With LDA (VWN), we obtain for Fe (elemental iron) (space group Fm-3m, No. 225) (remark: doubtful) a density of states within about 0.2 eV of the Fermi energy of 1.644 states/eV per atom and an avg. Fermi velocity v_F of 3.732 10⁵ m/s.
Calculations on TiGeSi (space group F222, No. 22) (biaxially strained by -0.5% in the (001) plane) with DFT (PBEsol) yield a density of states within about 0.2 eV of the Fermi energy of 0.363 states/eV per atom, an E(ε) − E(0) of 0.783 meV atom⁻¹ and a mean biaxial stress (tension positive) of -1.484 GPa.
Calculations on Mo2N (space group R-3m) with RPBE yield a density of states within about 0.2 eV of the Fermi energy of 0.563 states/eV per atom and an avg. Fermi velocity v_F of 4.117 10⁵ m/s.
Calculations on face-centered cubic palladium with DFT (r2SCAN) yield a density of states within about 0.2 eV of the Fermi energy of 2.136 states/eV per atom and an avg. Fermi velocity v_F of 2.833 10⁵ m/s.
Calculations on TaGeSi (space group P3_212, No. 153) (biaxially strained by -1% in the (11-20) plane) with DFT (PBEsol) yield a density of states within about 0.2 eV of the Fermi energy of 0.369 states/eV per atom, an E(ε) − E(0) of 4.313 meV atom⁻¹ and a mean biaxial stress (tension positive) of -4.662 GPa.
With DFT (PBEsol), we obtain for γ-titanium monoaluminide (space group P4/mmm, No. 123) (at 6 GPa) a density of states within about 0.2 eV of the Fermi energy of 0.882 states/eV per atom and an avg. Fermi velocity v_F of 3.763 10⁵ m/s.
With DFT (LDA), we obtain for the vanadium telluride V2Te3 (space group R-3, No. 148) (biaxially strained by +2% in the (0001) plane) a density of states within about 0.2 eV of the Fermi energy of 1.149 states/eV per atom, a spin polarization P close to the Fermi level of 77.84 % and a maximum local spin moment of 1.929 μB.
With DFT (r2SCAN), we obtain for B2 nickel monoaluminide (space group Pm-3m, No. 221) a density of states within about 0.2 eV of the Fermi energy of 0.396 states/eV per atom and an avg. Fermi velocity v_F of 7.628 10⁵ m/s.
With DFT (LDA), we obtain for HfSeTe (space group P-6m2, No. 187) a density of states within about 0.2 eV of the Fermi energy of 0.381 states/eV per atom.
Calculations on CsNS (space group Amm2, No. 38) with DFT (LDA) yield a density of states within about 0.2 eV of the Fermi energy of 0.828 states/eV per atom and an avg. Fermi velocity v_F of 3.306 10⁵ m/s.
Calculations on TiSSe (space group R3m, No. 160) (same cell size and shape as MoSSe) with DFT (PBE) yield a density of states within about 0.2 eV of the Fermi energy of 0.360 states/eV per atom and an avg. Fermi velocity v_F of 1.984 10⁵ m/s.
With AM05, we obtain for the copper cadmium arsenide CuCd4As3 (space group P-6m2, No. 187) a density of states within about 0.2 eV of the Fermi energy of 0.294 states/eV per atom.
Calculations on ordered VSe0.5S0.5 (space group Pmmn, No. 59) (+1.6% biaxial (010) strain at constant perpendicular cell length) with DFT (PBEsol) yield a density of states within about 0.2 eV of the Fermi energy of 0.908 states/eV per atom and a mean biaxial stress (tension positive) of 4.306 GPa.
Calculations on the Zr-Co-Ni-In compound Zr2CoNiIn (space group Cmmm, No. 65) (biaxially strained by +0.75% in the (001) plane) with vdW-DF2 yield a density of states within about 0.2 eV of the Fermi energy of 0.658 states/eV per atom.
Calculations on NbWSe2Te2 (space group P3m1, No. 156) (+2.4% strain applied along the [1-100] axis) with rev-vdW-DF2 yield a density of states within about 0.2 eV of the Fermi energy of 0.566 states/eV per atom, an E(ε) − E(0) of 4.907 meV atom⁻¹ and a uniaxial normal stress (compression negative) of 2.887 GPa.
With DFT (PBE), we obtain for a sheet of MoTe2 (+3% uniaxial strain along a shortest lattice vector) (remark: doubtful) a density of states within about 0.2 eV of the Fermi energy of 0.143 states/eV per atom.
With DFT (PBEsol), we obtain for NiAs-type titanium monoarsenide a density of states within about 0.2 eV of the Fermi energy of 0.846 states/eV per atom.
With vdW-DF-cx, we obtain for the Ag-Cd-Sn compound Ag5CdSn2 (space group Pmm2, No. 25) (+1% strain applied along the [100] axis) a density of states within about 0.2 eV of the Fermi energy of 0.261 states/eV per atom, an E(ε) − E(0) of 0.616 meV atom⁻¹ and a uniaxial normal stress (compression negative) of 0.710 GPa.
With DFT (r2SCAN), we obtain for the Fe-Co-Ni compound FeCoNi2 (space group F-43m, No. 216) a density of states within about 0.2 eV of the Fermi energy of 0.998 states/eV per atom, an avg. Fermi velocity v_F of 2.841 10⁵ m/s, a spin polarization P close to the Fermi level of -71.57 % and a maximum local spin moment of 3.006 μB.
With DFT (PBEsol), we obtain for HfZr2Ti2N5 (space group R3m) (+2.4% biaxial strain in the (0001) plane, other dimensions held) a density of states within about 0.2 eV of the Fermi energy of 0.375 states/eV per atom, an E(ε) − E(0) of 23.31 meV atom⁻¹ and a mean biaxial stress (tension positive) of 13.71 GPa.
With r²SCAN+rVV10, we obtain for the La-Pt-Ga compound LaPt3Ga2 (space group P6/mmm, No. 191) a density of states within about 0.2 eV of the Fermi energy of 0.322 states/eV per atom.
Calculations on TaTi2S4Se2 (space group P-3m1, No. 164) with optB88-vdW yield a density of states within about 0.2 eV of the Fermi energy of 0.344 states/eV per atom.
Calculations on the cobalt nickel tin sulfide Co2NiSn2S2 (space group C2/m, No. 12) (+2% strain applied along the [001] axis) with DFT (PBEsol) yield a density of states within about 0.2 eV of the Fermi energy of 0.766 states/eV per atom, an E(ε) − E(0) of 2.629 meV atom⁻¹ and a uniaxial normal stress (compression negative) of 2.759 GPa.
Calculations on the Nb-Au compound NbAu (space group P4/nmm, No. 129) with PW91 yield a density of states within about 0.2 eV of the Fermi energy of 0.664 states/eV per atom.